Simulation summary

| formula | system | functional | remark | result |
|---|---|---|---|---|
| amorphous In-Zn oxide (In:Zn = 5:1) | In atom (with a share of the trapped electrons; neighbours O at 2.06, 2.21, 2.22 and 2.24 Å; nearest metal In at 3.01 Å; 1.94 Å from the defect) at an O vacancy (charge 0; the missing O was bonded to 3 In; nearest metals In at 1.8 Å, In at 1.9 Å, In at 2.4 Å, Zn at 3.0 Å and In at 3.8 Å) | HSE06 on r²SCAN geometries | such values missed their lab check, which had only other elements; a learned potential made the glass | indium-115 quadrupolar coupling C_Q -147 MHz; ηQ 0.69 |
| am-In₂O₃ | In atom (bonded to 4 O at 2.09 to 2.13 Å), defect-free, quenched sample 6 | LAK on r²SCAN geometries | such values missed their lab check, which had only other elements; a learned potential made the glass; the sign means little, as η is near 1 | indium-115 quadrupolar coupling C_Q -274 MHz |
| amorphous In-Ga-Zn oxide (In:Ga:Zn = 10:1:1) | In atom (bonded to 5 O; 3.16 Å from the defect) at an O vacancy holding two H (charge 0; as two H on metals; the missing O was bonded to 2 In and 1 Ga; nearest metals In at 1.8 Å, In at 2.1 Å, Ga at 2.9 Å, In at 3.2 Å and In at 3.5 Å) | HSE06 on r²SCAN geometries | such values missed their lab check, which had only other elements; a learned potential made the glass | indium-115 quadrupolar coupling C_Q -232 MHz |
| a-In–Ga–Zn–O with cation ratio In:Ga:Zn = 3:1:1 | In atom (bonded to 4 O at 2.01 to 2.08 Å), defect-free, quenched sample 5 | r²SCAN with semicore states | such values missed their lab check, which had only other elements; a learned potential made the glass | indium-115 quadrupolar coupling C_Q 279 MHz |
| amorphous In-Ga oxide (In:Ga = 2:1) | In atom (bonded to 6 O at 2.12 to 2.29 Å), defect-free, quenched sample 7 | LAK on r²SCAN geometries | such values missed their lab check, which had only other elements; a learned potential made the glass | indium-115 quadrupolar coupling C_Q 137 MHz |
| a-InZnO (In:Zn = 1:2) | In atom (bonded to 5 O at 2.08 to 2.20 Å), defect-free, quenched sample 3 | r²SCAN with semicore states | such values missed their lab check, which had only other elements; a learned potential made the glass | indium-115 quadrupolar coupling C_Q -212 MHz |
| a-InGaO (In:Ga = 1:5) | In atom (bonded to 5 O at 2.04 to 2.19 Å), defect-free, quenched sample 5 | r²SCAN with semicore states | such values missed their lab check, which had only other elements; a learned potential made the glass | indium-115 quadrupolar coupling C_Q -177 MHz |
| a-InGaO (In:Ga = 1:1) | In atom (bonded to 6 O; 3.82 Å from the defect) at an O vacancy (charge +2; the missing O was bonded to 3 In and 1 Ga; nearest metals In at 2.3 Å, Ga at 2.4 Å, In at 2.6 Å, In at 2.8 Å and In at 3.8 Å) | r2SCAN meta-GGA | such values missed their lab check, which had only other elements; a learned potential made the glass | indium-115 quadrupolar coupling C_Q -77 MHz; ηQ 0.45 |
| a-InZnO (In:Zn = 1:5) | In atom (bonded to 4 O at 1.98 to 2.14 Å), defect-free, quenched sample 5 | LAK on r²SCAN geometries | such values missed their lab check, which had only other elements; a learned potential made the glass; the sign means little, as η is near 1 | indium-115 quadrupolar coupling C_Q -288 MHz |
| a-InGaO (In:Ga = 3:1) | In atom (with a share of the trapped electrons; neighbours O at 2.08, 2.08 and 2.31 Å; nearest metal In at 2.66 Å; 3.72 Å from the defect) at interstitial H (charge -1; as a hydroxyl; nearest metals In at 2.5 Å, In at 2.5 Å, In at 2.8 Å, In at 3.0 Å and In at 3.3 Å) | LAK on r²SCAN geometries | such values missed their lab check, which had only other elements; a learned potential made the glass; it may ionize in a larger cell; metals trap two of the electrons, and in HSE06 such forms are almost never as stable as charge +1; includes a lasting rearrangement of the glass | indium-115 quadrupolar coupling C_Q 559 MHz; ηQ 0.54 |
| am-InGaZnO₄ | In atom (bonded to 4 O and 1 H; to 5 O without the defect; 1.67 Å from the defect) at an O vacancy holding one H (charge -1; as H on metal; the missing O was bonded to 3 In and 1 Zn; nearest metals In at 1.7 Å, Zn at 1.7 Å, In at 2.1 Å, In at 2.5 Å and Ga at 3.6 Å) | HSE06 on r²SCAN geometries | such values missed their lab check, which had only other elements; a learned potential made the glass; it may ionize in a larger cell; metals trap two of the electrons, and in HSE06 such forms are almost never as stable as charge +1 | indium-115 quadrupolar coupling C_Q -199 MHz |
| a-In–Ga–Zn–O with cation ratio In:Ga:Zn = 2:1:3 | In atom (bonded to 6 O; 3.54 Å from the defect) at an O vacancy (charge +2; the missing O was bonded to 3 In and 1 Zn; nearest metals Zn at 2.1 Å, In at 2.2 Å, In at 2.4 Å, In at 2.6 Å and In at 3.5 Å) | r2SCAN meta-GGA | such values missed their lab check, which had only other elements; a learned potential made the glass; includes a lasting rearrangement of the glass | indium-115 quadrupolar coupling C_Q -215 MHz; ηQ 0.37 |
| a-InZnO (In:Zn = 2:1) | In atom (bonded to 5 O; 3.99 Å from the defect) at interstitial H (charge -1; as H on metal; nearest metals Zn at 1.6 Å, Zn at 2.2 Å, Zn at 2.7 Å, In at 2.8 Å and Zn at 3.0 Å) | LAK on r²SCAN geometries | such values missed their lab check, which had only other elements; a learned potential made the glass; usually not the lowest form at this charge; includes a lasting rearrangement of the glass | indium-115 quadrupolar coupling C_Q -84 MHz |
| amorphous In-Ga-Zn oxide (In:Ga:Zn = 1:2:1) | In atom (bonded to 5 O; 3.93 Å from the defect) at interstitial H (charge +1; as a hydroxyl; nearest metals Ga at 2.5 Å, Ga at 2.5 Å, Zn at 2.9 Å, In at 3.0 Å and In at 3.9 Å) | HSE06 on r²SCAN geometries | such values missed their lab check, which had only other elements; a learned potential made the glass; the sign means little, as η is near 1 | indium-115 quadrupolar coupling C_Q -156 MHz |
| amorphous In-Ga-Zn oxide (In:Ga:Zn = 5:1:6) | In atom (bonded to 6 O; to 5 O without the defect; 3.56 Å from the defect) at an O vacancy with one H 2.5 Å away (charge -1; as H on metal; the missing O was bonded to 3 In; the metals nearest to the vacant site are In at 1.9 Å, In at 2.2 Å, In at 2.4 Å, In at 2.5 Å and Ga at 3.6 Å) | LAK on r²SCAN geometries | such values missed their lab check, which had only other elements; a learned potential made the glass; it may ionize in a larger cell; metals trap two of the electrons, and in HSE06 such forms are almost never as stable as charge +1; includes a lasting rearrangement of the glass | indium-115 quadrupolar coupling C_Q -123 MHz |
| amorphous In-Ga-Zn oxide (In:Ga:Zn = 3:2:1) | In atom (bonded to 5 O; 3.21 Å from the defect) at an O vacancy holding one H (charge +1; as H on metal; the missing O was bonded to 3 In; nearest metals In at 2.0 Å, In at 2.5 Å, In at 3.2 Å, In at 3.3 Å and Ga at 3.5 Å) | LAK on r²SCAN geometries | such values missed their lab check, which had only other elements; a learned potential made the glass | indium-115 quadrupolar coupling C_Q 424 MHz |
| amorphous In-Ga oxide (In:Ga = 1:2) | In atom (bonded to 5 O and 1 H; to 5 O without the defect; 2.45 Å from the defect) at interstitial H (charge -1; as H on metal; nearest metals Ga at 1.7 Å, In at 1.9 Å, In at 2.4 Å, Ga at 2.9 Å and Ga at 3.4 Å) | r2SCAN meta-GGA | such values missed their lab check, which had only other elements; a learned potential made the glass; usually not the lowest form at this charge | indium-115 quadrupolar coupling C_Q -190 MHz; ηQ 0.41 |
| amorphous In-Ga-Zn oxide (In:Ga:Zn = 2:3:1) | In atom (bonded to 5 O and 1 H; to 6 O without the defect; 2.06 Å from the defect) at interstitial H (charge -1; as H on metal; nearest metals In at 1.8 Å, In at 2.1 Å, Ga at 2.7 Å, Ga at 2.8 Å and In at 3.2 Å) | HSE06 on r²SCAN geometries | such values missed their lab check, which had only other elements; a learned potential made the glass; the structure isn't a minimum in HSE06; usually not the lowest form at this charge; includes a lasting rearrangement of the glass | indium-115 quadrupolar coupling C_Q 200 MHz |
| a-In–Ga–Zn–O with cation ratio In:Ga:Zn = 5:1:3 | In atom (bonded to 6 O; to 5 O without the defect; 3.09 Å from the defect) at interstitial H (charge -1; as a hydroxyl; nearest metals Zn at 2.3 Å, In at 2.6 Å, Ga at 2.8 Å, In at 2.9 Å and Zn at 3.0 Å) | LAK on r²SCAN geometries | such values missed their lab check, which had only other elements; a learned potential made the glass; it may ionize in a larger cell; metals trap two of the electrons, and in HSE06 such forms are almost never as stable as charge +1 | indium-115 quadrupolar coupling C_Q -169 MHz |
| amorphous In-Ga-Zn oxide (In:Ga:Zn = 2:1:2) | In atom (bonded to 5 O at 2.11 to 2.20 Å), defect-free, quenched sample 5 | r²SCAN with semicore states | such values missed their lab check, which had only other elements; a learned potential made the glass; the sign means little, as η is near 1 | indium-115 quadrupolar coupling C_Q 223 MHz |
| a-InZnO (In:Zn = 1:3) | In atom (bonded to 6 O; to 5 O without the defect; 3.59 Å from the defect) at an O vacancy holding one H (charge -1; as H on metal; the missing O was bonded to 3 In and 1 Zn; nearest metals In at 1.6 Å, In at 2.0 Å, Zn at 2.3 Å, In at 2.7 Å and In at 3.6 Å) | HSE06 on r²SCAN geometries | such values missed their lab check, which had only other elements; a learned potential made the glass; it may ionize in a larger cell; metals trap two of the electrons, and in HSE06 such forms are almost never as stable as charge +1; the sign means little, as η is near 1 | indium-115 quadrupolar coupling C_Q -232 MHz |
| a-In–Ga–Zn–O with cation ratio In:Ga:Zn = 1:3:2 | In atom (bonded to 6 O; 3.80 Å from the defect) at an O vacancy (charge +2; the missing O was bonded to 1 In, 2 Ga and 1 Zn; nearest metals In at 2.0 Å, Ga at 2.3 Å, Zn at 2.4 Å, Ga at 2.4 Å and In at 2.7 Å) | LAK on r²SCAN geometries | such values missed their lab check, which had only other elements; a learned potential made the glass; includes a lasting rearrangement of the glass | indium-115 quadrupolar coupling C_Q 162 MHz |
| a-InZnO (In:Zn = 1:1) | In atom (neighbours O at 2.06, 2.11, 2.14, 2.26 and 2.38 Å; nearest metal In at 3.37 Å; 3.55 Å from the defect) at an O vacancy (charge +2; the missing O was bonded to 4 In; nearest metals In at 2.3 Å, In at 2.5 Å, In at 2.7 Å, In at 2.8 Å and Zn at 3.1 Å) | HSE06 on r²SCAN geometries | such values missed their lab check, which had only other elements; a learned potential made the glass; includes a lasting rearrangement of the glass | indium-115 quadrupolar coupling C_Q 350 MHz; ηQ 0.74 |